DFT (PBEsol) gives the (110) surface of NbV5W4 (P4/mmm) (8.6 Å film) a surface energy σ of 3.00 J/m^2.
vdW-DF3-opt2 predicts that F_O in anti-CdI2-type Ti2O (substitution level 1/9) has a density of states within about 0.4 eV of the Fermi energy of 0.451 states/eV per atom.
PET-OMat-S (machine-learned potential) gives the (101) face of NiGe4 (P4/nbm) (d_slab = 7.6 Å) a surface energy σ of 0.58 J/m^2.
DFT (PBEsol) predicts that the (100) face of CaCuAl (Pnma) (d_slab = 10.5 Å) has a vacuum work function of 3.96 eV.
DFT (PBEsol) predicts that the (10-10) surface of Ta4W2Mo3 (P-3m1) (11.7 Å film) has a surface energy σ of 3.47 J/m^2.
PET-OMat-S (machine-learned potential) gives Ni2ZrGe2 (P4/nmm) a volume per atom of 14.9 Å³ per atom.
HSE03 predicts that the (11-20) face of CrMo3C2N2 (P3m1) (d_slab = 4.2 Å) (remark: doubtful: it includes the strain energy of another functional's geometry) has a surface energy σ of 3.11 J/m^2.
r2SCAN+rVV10 gives Ni_Pt in Y3Pt2AuZn3 (P31m) (substitution level 1/6) a density of states within about 0.4 eV of the Fermi energy of 0.623 states/eV per atom.
r2SCAN+SOC gives neutral Va_Cu (12-fold site) in YCu3Ga2 (P63/mmc) (36 atoms per supercell, pure elements as reference) a formation energy of 1.25 eV.
DFT (PBEsol) gives Co_Cu in Ti4Rh5Cu (P4/mmm) (substitution level 1/4) a density of states within about 0.4 eV of the Fermi energy of 0.927 states/eV per atom, a DOS spin polarization near EF of -8.50 %, a total spin moment ms of the cell of 1.921 μB and a largest on-site spin moment of 1.733 μB.
GAM predicts that the (010) face of SrRh2Ga2 (Fddd) (d_slab = 5.2 Å) has a vacuum work function of 3.83 eV.
DFT (r2SCAN) predicts that Br_S (5-fold site) in Mn2SnS4 (Cmmm) (substitution level 1/16) has a ΔE_sub of 0.38 eV.
optB88-vdW predicts that Ni2Cu4Al9 (P-3m1) has a density of states within about 0.4 eV of the Fermi energy of 0.233 states/eV per atom.
TASK predicts that the (110) face of ordered Mg0.5Cd0.5S (Pmc21) (d_slab = 14.1 Å) has an ionization potential (IP) of 6.44 eV.
r2SCAN+rVV10 predicts that ZrMoO5 (C2/c) has a formation energy of -2.72 eV per atom.
MS-B86bl gives a (10-10) film of Zr6PdSe2 (around 13 Å in thickness, indices relative to the ordered structure's axes, outermost Zr exchanged for Hf) a vacuum work function of 3.52 eV.
r2SCAN-L gives Sc2SbS (R-3m) a density of states within about 0.4 eV of the Fermi energy of 0.470 states/eV per atom.
BEEF-vdW predicts that the (110) face of Sc3Ni2Ga (P4/mmm) (d_slab = 4.5 Å) has a vacuum work function of 3.42 eV.
DFT (PBEsol) predicts that Ca2PdIn8 (P4/mmm) has a length of lattice vector a of 4.667 Å and a c of 12.01 Å.
DFT (PBEsol) predicts that the (100) face of LiCe2O3H (Immm) (d_slab = 6.9 Å) has a vacuum work function of 2.35 eV.
DFT (PBEsol) gives the (11-20) surface of TaVMoC2 (R3m) (6.0 Å film) a density of states within about 0.2 eV of the Fermi energy of 0.766 states/eV per atom.
When undoped AgInS2 (chalcopyrite, I-42d) is measured, the band gap is 1.9 eV (direct, at unspecified low temperature, electroreflectance). hybrid DFT (HSE06) gives Te substituting for S in chalcopyrite AgInS2 (I-42d) (1 in 16) a theoretical largest Eg near the Fermi energy of 1.417 eV and a theoretical energy gap between occupied and unoccupied states of 1.417 eV.
WC gives the (100) face of Pd8Au (I4/mmm) (d_slab = 16.5 Å) a vacuum work function of 4.77 eV.
DFT (r2SCAN) gives Cd_Al (next to 6 Al, 2 Mo, 2 Rh and 2 W) in WMoRhAl5 (P4/mmm) (substitution level 1/20) a ΔE_sub of 1.60 eV.